Simulation summary

Crystal, Space group, Case, Method, Remark, Result
aluminum nitride, "F-43m, cubic", "Ca_Al at the (111) intrinsic stacking fault, charge -1, relative to its site in the bulk on the polar fault's lower-energy side", r2SCAN (VASP), not checked against measurements; uncertain by about 0.02 eV from the potential step across the fault, "site energy (0.3 Å from the fault's middle towards the cation face, in hexagonal stacking) 0.184 eV; site energy (2.2 Å from the fault's middle towards the anion face, in hexagonal stacking) 0.054 eV; site energy (2.8 Å from the fault's middle towards the cation face, in cubic stacking) 0.311 eV; site energy (4.7 Å from the fault's middle towards the anion face, in cubic stacking) -0.085 eV; site energy (12.3 Å from the fault's middle towards the anion face, in cubic stacking) -0.002 eV"
silver, "Fm-3m, cubic", "tellurium on a silver site at a coherent twin boundary (CTB) on (111), relative to its site in the bulk", PBEsol on rescaled r2SCAN geometries (VASP), not checked against measurements, "site energy (0.0 Å from the fault's middle, in hexagonal stacking) -0.047 eV; site energy (2.4 Å from the fault's middle, in cubic stacking) -0.046 eV"